Calculations on Hg0.25Mg0.75S0.4375Se0.5625/ZnS0.25Se0.4375Te0.3125 on InP(110) with HSE06 with spin–orbit coupling yield a conduction band discontinuity ΔEc (positive if higher in the second layer) of 0.214 eV, a valence band discontinuity ΔEv (positive if higher in the first layer) of -1.054 eV, a theoretical energy gap of the first layer of 2.412 eV and a theoretical energy gap of the second layer of 1.572 eV.
Calculations on Fm-3m ScSb(100) on I-42d AgGaSe2(110) with r²SCAN+rVV10 yield a shortest interatomic distance across the interface of 2.61 Å and a dipole potential step across the interface of -0.46 eV.
Calculations on a Fm-3m Pt(100)/P21/c HfO2(10-1) junction with r²SCAN+rVV10 yield a shortest interatomic distance across the interface of 1.97 Å and a dipole potential step across the interface of 0.86 eV.
With r²SCAN+rVV10 with HSE06 band edges, we obtain for R-3c Ba3W2O9(11-20)/P42/mnm TiO2(100) a valence band discontinuity ΔEv (positive if higher in the film) of 0.63 eV and a conduction band discontinuity ΔEc (positive if higher in the film) of 2.18 eV.